DFT results

* reaction 6 AlH3(N(CH3)3)(g) + WCl6(g) → W(s) + 6 AlCl(g) + 6 N(CH3)3(g) + 9 H2(g): RPBE//rev-vdW-DF2 (remark: this method missed its lab check, putting depositions too far uphill) ΔE_rxn (electronic) 1.54 eV, reaction free energy at 200 °C with each gas at 1 bar -8.08 eV, reaction free energy at 300 °C with each gas at 1 bar -9.95 eV, reaction free energy at 400 °C with each gas at 1 bar -11.81 eV